Calculations on chalcopyrite LiGaTe₂ with r²SCAN yield an effective mass of electrons of 0.51 m₀.
Calculations on hcp Re (P63/mmc) with SevenNet-l3i5 (machine-learned potential) (remark: without LO-TO splitting) yield a top zone-centre optical mode of 197 1/cm.
With GGA-PBEsol, we obtain for Pb₂HgTe₃ (P3̄m1) a ΔEf of -0.23 eV atom⁻¹.
With Stillinger-Weber (force field), we obtain for CdZnS2 (P-4m2) (+1.2% biaxial strain in the (001) plane) a mean atomic volume of 22.4 Å³/atom.